Within HSE06 on r²SCAN geometries, an O atom (bonded to 2 In and 1 Ga; 3.28 Å from the defect) at an O vacancy holding one H (charge -1; as H on metal; the missing O was bonded to 1 In, 1 Ga and 1 Zn; nearest metals Zn at 1.6 Å, In at 2.0 Å, Ga at 2.5 Å, Zn at 3.1 Å and Zn at 3.5 Å) in melt-quenched amorphous InGaZnO4 (quench rate 270 K/ps) (remark: such values missed their lab check; a learned potential made the glass; it may ionize in a larger cell; metals trap two of the electrons, and in HSE06 such forms are almost never as stable as charge +1; includes a lasting rearrangement of the glass) is found to have a quadrupole coupling C_Q of ¹⁷O of 4.54 MHz.

Within LAK on r²SCAN geometries, an O atom (bonded to 3 In and 1 Zn; to 3 In and 1 Ga without the defect; 1.74 Å from the defect) at an O vacancy (charge +2; the missing O was bonded to 3 In and 1 Zn; nearest metals Zn at 1.9 Å, In at 1.9 Å, In at 2.6 Å, In at 2.9 Å and In at 3.0 Å) in amorphous mixed oxide of indium, gallium and zinc in the atomic proportions 3:1:2 (remark: such values missed their lab check; a learned potential made the glass) is found to have a quadrupole coupling C_Q of ¹⁷O of -1.90 MHz.

An O atom (bonded to 3 In at 2.09 to 2.18 Å) in amorphous In-Ga-Zn oxide (In:Ga:Zn = 10:1:1) (defect-free, quenched sample 2) was studied in r²SCAN with semicore states (remark: such values missed their lab check; a learned potential made the glass), where its quadrupole coupling C_Q of ¹⁷O equals 5.14 MHz.

An O atom (bonded to 2 In and 2 Ga; to 2 In, 2 Ga and 1 Zn without the defect; 3.65 Å from the defect) at interstitial H (charge +1; as a hydroxyl; nearest metals Zn at 2.4 Å, Zn at 2.5 Å, Ga at 2.6 Å, In at 2.7 Å and In at 2.8 Å) in amorphous mixed oxide of indium, gallium and zinc in the atomic proportions 4:2:3 was studied in r2SCAN (remark: such values missed their lab check; a learned potential made the glass), where its quadrupole coupling C_Q of ¹⁷O equals -2.43 MHz and its field-gradient asymmetry η equals 0.42.

An O atom (bonded to 3 Ga at 1.85 to 2.02 Å) in amorphous In-Ga-Zn oxide (In:Ga:Zn = 2:2:1) (defect-free, quenched sample 5) was studied in HSE06 on r²SCAN geometries (remark: such values missed their lab check; a learned potential made the glass), where its quadrupole coupling C_Q of ¹⁷O equals 4.28 MHz.

An O atom (bonded to 1 In, 1 Ga and 1 Zn at 1.85 to 2.23 Å) in amorphous In-Ga-Zn oxide (In:Ga:Zn = 2:1:1) (defect-free, quenched sample 5) was studied in r²SCAN with semicore states (remark: such values missed their lab check; a learned potential made the glass), where its quadrupole coupling C_Q of ¹⁷O equals 3.51 MHz.

Within r2SCAN, an O atom (bonded to 3 In; 3.45 Å from the defect) at an O vacancy holding two H (charge +2; as one H on metal and a hydroxyl; the missing O was bonded to 4 In; nearest metals In at 2.1 Å, In at 2.5 Å, In at 2.8 Å, In at 2.9 Å and In at 3.5 Å) in amorphous In2O3 (remark: such values missed their lab check; a learned potential made the glass) is found to have a quadrupole coupling C_Q of ¹⁷O of 4.87 MHz and a field-gradient asymmetry η of 0.36.

An O atom (bonded to 1 In and 2 Ga at 1.79 to 2.14 Å) in amorphous mixed oxide of indium, gallium and zinc in the atomic proportions 2:3:1 (defect-free quenched configuration #2) was studied in r²SCAN with semicore states (remark: such values missed their lab check; a learned potential made the glass), where its quadrupole coupling C_Q of ¹⁷O equals 5.57 MHz.